At the r²SCAN+D3(BJ) level, TaNbAgCl12 in P1 shows a V/N of 25.3 Å³/atom.

According to r²SCAN, Fr2MoOI5 in I4mm (remark: not the ground state) has a V/N of 44.3 Å³/atom.

According to r²SCAN+D4, Rb2CaZnF6 in Fm-3m has a V/N of 15.5 Å³/atom.

According to HSE, MnFeZn4 in P4/mmm (remark: doubtful) has a V/N of 14.5 Å³/atom.